Calculations on KSnFI2 (space group P2_1/m) (under biaxial strain of +3% in the (001) plane, other dimensions fixed) with HSE06+D3(BJ) yield a min. optical phonon freq. at Γ (imag. as negative) of 35.19 cm-1.
With HSE06+D3, we obtain for XeF2 (space group I4/mmm) (under 2 GPa pressure) a min. optical phonon freq. at Γ (imag. as negative) of 138.3 cm-1.